First-principles data

1. LaPtGe$_2$As [#107]: DFT (PBEsol) heat of formation -0.8 eV/atom
2. Sc$_5$AlN$_6$ [#47]: SCAN (remark: doubtful: it includes the strain energy of another functional's geometry) heat of formation -2.0 eV/atom
3. HfNi$_2$Si$_2$ [#139]: optB86b-vdW heat of formation -0.8 eV/atom
4. Cd4BeSeTe4 [I-4m2]: SOGGA heat of formation -0.3 eV/atom
5. PbGeSi$_6$ [#8]: SG4 heat of formation 0.2 eV/atom
6. In2CO [R-3m]: MACE-MPA-0 (machine-learned potential) heat of formation 0.0 eV/atom
7. IrNi$_2$MgB [#123]: OFR2 heat of formation -0.3 eV/atom
8. LuHfN [P-6m2]: DFT (r2SCAN) heat of formation -1.2 eV/atom
9. Rb$_2$TeS$_2$ [#36]: DFT (r2SCAN) heat of formation -1.0 eV/atom
10. ordered Zn$_{0.5}$Mg$_{0.5}$S [#123]: PET-OMAD-S (machine-learned potential) heat of formation -1.0 eV/atom
11. CsRbLi$_2$S$_2$ [#99]: hybrid DFT (HSE06) heat of formation -1.3 eV/atom
12. AlHfBi [#129]: DFT (PBEsol) heat of formation -0.2 eV/atom
13. GaAl$_2$As$_2$Sb [#6]: hybrid DFT (HSE06) heat of formation -0.5 eV/atom
14. Sc$_4$TiVPd$_6$ [#12]: DFT (r2SCAN) (remark: doubtful) heat of formation -0.7 eV/atom
15. Sn$_6$S$_2$SeTe$_3$ [#12]: PET-MAD-S 1.6 (machine-learned potential) heat of formation -0.3 eV/atom
16. Sc$_2$Pb [#194]: SevenNet-l3i5 (machine-learned potential) heat of formation -0.4 eV/atom